DFT results

Within BLYP, a (101̄0) slab of Ag₅Pt (about 13 Å thick ({11-20} on the underlying hexagonal axes), with Au for the outermost Ag) is found to have an average DOS within approximately ±0.2 eV of the Fermi level of 0.308 states/eV per atom. the Hg₂Se₅Zn₃(100) surface in Imm2 (8.2 Å film) was studied in SCAN+rVV10, where its calculated direct gap Eg,dir equals 1.429 eV. Within r2SCAN meta-GGA, AlAs₂B₂P in Imm2 is found to have an average volume per atom of 15.8 A^3/atom. AgPd₂Sn₂ in P3̄m1 was studied in PET-OMat-S (machine-learned potential), where its elastic constant C44 equals 27.34 GPa, its ν_VRH equals 0.381, its polycrystalline longitudinal sound velocity equals 3.691 km/s, its aggregate shear-wave velocity VS equals 1.620 km/s and its ΘD (elastic) equals 199.4 K. Hf2TaS4Se2 in P-3m1 was studied in MS1, where its average DOS within approximately ±0.4 eV of the Fermi level equals 0.282 states/eV per atom. Within HSE06 hybrid DFT, the Si₃Sn(010) surface in Imm2 (6.6 Å film, hydrogen-capped) is found to have a calculated Eg of 1.28 eV. Within r2SCAN meta-GGA, a neutral vacant K site in K₂Li₂O₄Pb in C2/m (27-atom cell, from the pure elements) is found to have a formation enthalpy of 3.78 eV. Within r2SCAN meta-GGA, Cd₅MgS₂Te₄ in P1 is found to have a cell parameter a of 4.449 Å, a unit-cell edge length b of 7.735 Å and a c of 11.81 Å. Within PET-MAD-S 1.6 (machine-learned potential), Ba₄Ca₂Sr₃ in C2/m is found to have a bulk modulus K of 11 GPa. the As₂GaIn₃N₂(010) surface in Cm (3.8 Å film) was studied in HISS, where its calculated direct gap Eg,dir equals 2.914 eV. Within GGA-PBEsol, the Se₃Ti₂(010) surface in P2₁/m (3.5 Å film) is found to have a surface energy γ of 0.63 J m-2. Cl incorporated on the Te sublattice in K₂PtTe₂ in C2/m (1 in 14) was studied in r2SCAN meta-GGA, where its cell parameter a equals 8.832 Å, its unit-cell edge length b equals 10.25 Å, its c equals 3.999 Å and its relative change in volume per atom equals -1.000 %. CaGeTa in P4/nmm was studied in BEEF-vdW, where its average DOS within approximately ±0.4 eV of the Fermi level equals 0.594 states/eV per atom. Ba₂FeLaO₆ in Fm3̄m was studied in GGA-PBEsol (remark: not the ground state; doubtful: two programs disagree under PBEsol), where its calculated Eg equals 0.43 eV. Within r2SCAN meta-GGA, Mn₆Nb₇ in R3̄m is found to have a cell parameter a of 5.094 Å, a c of 26.75 Å, a ρ of 8.120 g/cm^3, a nearest-neighbor distance averaged over all atoms of 2.577 Å and a shortest nearest-neighbor distance of 2.470 Å. Pt5S5Se4Te in P3m1 was studied in rev-vdW-DF2, where its average DOS within approximately ±0.4 eV of the Fermi level equals 0.252 states/eV per atom. Ba3LaO4 in C2/m was studied in r2SCAN meta-GGA, where its E_f equals -2.86 eV/atom. Within GGA-PBEsol, the Al₂AsBP₂(100) surface in I4̄m2 (7.3 Å film) is found to have an E_vac − E_CBM of 4.79 eV. Mo₄Ta₂W₃ in P3̄m1 was studied in GGA-PBEsol (remark: without LO-TO splitting), where its highest optical phonon frequency at Γ equals 253 cm⁻¹. the Nb₄Ta₃(110) surface in I4/mmm (9.3 Å film) was studied in r2SCAN meta-GGA, where its work function Φ equals 4.73 eV. Within HSE06 hybrid DFT, the Ag₁₂Au₂In₅(110) surface in C2/m (13.3 Å film) is found to have a work function Φ of 4.19 eV. Ni₂SrZn₃ in P6/mmm was studied in HSE06 hybrid DFT, where its bulk modulus K equals 78 GPa. A neutral vacant Cl site (site 3 of 3) in titanium(III) chloride in C2/c (32-atom cell) was studied in HISS, where its calculated largest gap near EF equals 1.455 eV, its calculated ε(lowest unoccupied) − ε(highest occupied) equals 1.455 eV, its total spin magnetic moment of the cell equals 9 Bohr magnetons and its maximum spin magnetic moment on a single atom equals 1.367 Bohr magnetons. Within r²SCAN+D3(BJ), a free-standing 2D crystal of MoReS₄ in Pmmn (1 layer) is found to have an E_f of -0.65 eV/atom. Within r²SCAN-L, a neutral vacant As site (site 1 of 2) in As₅In₈N₃ in I4̄m2 (32-atom cell, from the pure elements) (remark: doubtful: it includes the strain energy of another functional's geometry) is found to have a formation enthalpy of 1.23 eV. Within r2SCAN meta-GGA, δ-Al₃Pd₂ is found to have a cell parameter a of 4.211 Å and a c of 5.175 Å. Experimentally, Al3Pd2 (P-3m1) has a = 4.216, c = 5.166 Å (hexagonal, X-ray diffraction). Within AM05, B₂Ti₃ in P4/mbm is found to have an average DOS within approximately ±0.4 eV of the Fermi level of 0.973 states/eV per atom. Within DFT-LDA, a free-standing 2D crystal of GeSeTe in P3m1 (4 layers) is found to have an average DOS within approximately ±0.2 eV of the Fermi level of 0.587 states/eV per atom. Fe₂N₃S in Pm was studied in r2SCAN meta-GGA (remark: doubtful: the cell isn't fully relaxed), where its E_f equals 0.19 eV/atom. Within HLE17, O₁₂Ru₂Tb₃Y₂ in C2/m is found to have a total magnetic moment per atom of 1.20 μ_B/atom. Within r2SCAN meta-GGA, Al incorporated on the Ga sublattice (14-fold site) in Ga₃RuY in Pm3̄m (1 in 18) is found to have a substitutional energy of 0.27 eV. Within DFT-LDA, the AuIrSr₄(101) surface in P4/mmm (8.5 Å film) (remark: doubtful: it includes the strain energy of another functional's geometry) is found to have a surface energy γ of 0.74 J m-2.